Formula; Space group; System; Method; Result
cubic titanium copper oxide Ti3Cu2O(001) slab; P4_132; 10.0 Å thick film; GGA-PBEsol; average DOS within approximately ±0.2 eV of the Fermi level 0.977 states/eV per atom
orthorhombic Mn2Pt5Zn intermetallic; Pbam; (100) face, 10.9 Å thick film; GGA-PBEsol; total magnetic moment per atom 1.1 μB per atom
orthorhombic RuCo2Cu2Al5 intermetallic; Amm2; -; GGA-PBEsol; formation enthalpy -0.5 eV atom⁻¹
orthorhombic calcium palladium antimonide CaPd2Sb; Pnma; Ba on the Ca site, sublattice concentration 1/8; GGA-PBEsol; average DOS within approximately ±0.4 eV of the Fermi level 0.328 states/eV per atom